r²SCAN gives monoclinic Sc₄ZrO [C2/c] (remark: the magnetic order is undecided) a net magnetic moment μ of 0.00 μB per atom.
r²SCAN predicts that the (211) face of tetragonal Be₂GeSiAs₄ [I4̄] has a surface energy of 1.05 J m⁻².
r²SCAN predicts that TbNb6Sn6 [P6/mmm] has a shear modulus of 82 GPa and an E of 201 GPa.
r2SCAN, with independent particles gives tetragonal PrNdTe [I4/mmm] an optical constant k of the film at 365 nm of 1.53 and an index of refraction of the film at 365 nm of 2.20.